Simulation summary

At the r2SCAN on r2SCAN+rVV10 geometries level, a C atom (in C3H9Si; bonded to 3 H and Si; one of 3 alike) of reacted SiHMe3 (split into C3H9Si (on Co) and H (on Co)) on Co(0001) (clean surface) (coverage 1.19 per nm²) (remark: other products may be lower) shows a ground-state q_Bader(C) of -0.76 e, a Q_Bader of C (final state, incl. core-hole charge) of -1.41 e, a number of electrons gained by the adsorbate on core-hole formation from Bader analysis, which overestimates the charge transfer of 0.50 and an initial-state ΔBE(C 1s) range across like atoms (max − min) of 0.08 eV.
At the HSE06-D3(BJ)//r2SCAN+rVV10 level, the reaction Mo(cht)(CO)3 → Mo(cht)(CO)2* + CO (Mo(cht)(CO)3 = tricarbonyl(cycloheptatriene)molybdenum) on a-Ta2O5 with a surface OH coverage of 4.7 per nm² (1.27 nm² cell) (remark: not checked against measurements; one patch of a glass that a learned potential made; other bonds change too; the slab has a lower form) shows a reaction energy to the adsorbed products, relative to the separated reactants of -0.64 eV, an energy of the separated products relative to the separated reactants of -0.14 eV and a desorption energy E_des of the gas-phase product of 0.50 eV.
According to HSE06 hybrid DFT, oxygen interstitial defect in a-In-Ga-O, In/Ga = 1/5 (at a site where it rests at charge 0 as a peroxide ion, with O bonded to Ga at 1.88 Å, In at 2.13 Å, and O bonded to Ga at 1.86 Å) (remark: a learned potential made the glass; not checked against measurements, and a related check on crystals missed; a single hole may be bound too weakly; one site in one model) has a charge-state transition level (-/0) under the CBM of 0.91 eV and a charge-state transition level (-/0) referenced to the VBM of 2.22 eV.
According to r2SCAN meta-GGA, a Si dangling bond (backed by three Si, a model of the Pb1 centre) with N in place of the Si near the interface of Si(001) surface covered with Si4O5N2 (1.1 Å into the Si from interface 2) (remark: one site in one model; shallow levels aren't counted) has a charge state stable for all Fermi levels in the Si band gap of 0.00 e.